DFT results

Task: estimate the PBEsol result for TaNbCo (P4/nbm, tetragonal) (2 + 2 superlattice).
Answer: compression modulus 227 GPa

Task: estimate the SevenNet-0+D3(BJ) (machine-learned potential) result for NbSe2H (R3m, rhombohedral).
Answer: compression modulus 75 GPa

Q: What does PET-OMat-S (machine-learned potential) give for Fe3AlSi2 (P4/mmm, tetragonal)?
A: The compression modulus is 211 GPa.

Q: What does PBEsol give for AlAg (P-6m2, hexagonal) (3 + 3 superlattice)?
A: The compression modulus is 100 GPa.

Q: What does PET-OMat-S (machine-learned potential) give for ScNbCN (P-6m2, hexagonal) (2 + 2 superlattice)?
A: The compression modulus is 228 GPa.

Task: estimate the PET-OMat-S (machine-learned potential) result for Cu3Ag3Sn2 (P21/m, monoclinic) (2 + 2 superlattice).
Answer: compression modulus 84 GPa

Q: What does PBEsol give for 3C-aluminium nitride?
A: The compression modulus is 202 GPa.
Experimentally, AlN (4-coordinated, P63mc) has a bulk modulus of 194 GPa.

Q: What does MACE-MPA-0 (machine-learned potential) give for Hf4IrNi2Zn (R-3m, rhombohedral)?
A: The compression modulus is 145 GPa.

Task: estimate the PBEsol result for Sc4SbAsS2 (R-3m, rhombohedral) (1 + 1 superlattice).
Answer: compression modulus 93 GPa

Q: What does PET-OMAD-S (machine-learned potential) give for HgBiAs (R3m)?
A: The compression modulus is 25 GPa.

Task: estimate the PBEsol result for TaNi4Zn (F-43m, cubic).
Answer: compression modulus 223 GPa

Task: estimate the SevenNet-l3i5 (machine-learned potential) result for RbKNb2O6 (Amm2) (1 + 1 superlattice).
Answer: compression modulus 93 GPa

Q: What does PET-OMat-S (machine-learned potential) give for Mn3Fe3Co2 (Pmm2, orthorhombic) (1 + 1 superlattice)?
A: The compression modulus is 261 GPa.

Task: estimate the LDA result for Mn2Co4SiGe (P4/nmm, tetragonal) (2 + 2 superlattice).
Answer: compression modulus 255 GPa

Q: What does PET-MAD-S 1.6 (machine-learned potential) give for Zr2CuAsP (P3m1, trigonal) (2 + 2 superlattice)?
A: The compression modulus is 136 GPa.

Task: estimate the PET-OMAD-S (machine-learned potential) result for MoWB (P4/mbm, tetragonal) (1 + 1 superlattice).
Answer: compression modulus 294 GPa

Task: estimate the r2SCAN result for B1 lead monoselenide.
Answer: compression modulus 52 GPa
When it is measured, the bulk modulus is 48.5 GPa.

Task: estimate the r2SCAN result for WZ indium monophosphide.
Answer: compression modulus 68 GPa
Measurements on InP (F-43m) find a bulk modulus of 72.5 GPa.

Task: estimate the PBEsol result for Li2Se2AsPS2 (Pm, monoclinic) (1 + 1 superlattice).
Answer: compression modulus 37 GPa

Q: What does PET-OMat-S (machine-learned potential) give for Gd2VAsO8 (I-4m2, tetragonal) (1 + 1 superlattice)?
A: The compression modulus is 116 GPa.

Q: What does MACE-MPA-0 (machine-learned potential) give for BaAu2AlGa (P21/m, monoclinic) (2 + 2 superlattice)?
A: The compression modulus is 58 GPa.

Task: estimate the PBEsol result for Ca2Ni3CuSi2 (P3m1, trigonal).
Answer: compression modulus 84 GPa

Q: What does MACE-MPA-0 (machine-learned potential) give for CoPtCu (C2/m, monoclinic)?
A: The compression modulus is 185 GPa.

Q: What does PBEsol give for Sc4Ir2CoNi (R-3m, rhombohedral) (1 + 1 superlattice)?
A: The compression modulus is 153 GPa.